Computed values

PBEsol run on diffusive transport of chlorine along the Σ3[1-10](111) symmetric tilt GB in copper (fcc) (remark: the same calculation in r2SCAN missed its lab check) finished: energy difference between substitutional Cl and the most stable state of Cl there = 0.00 eV, energy of the Cl–vacancy pair on the Cu lattice sites above the Cl ground-state configuration there = 0.46 eV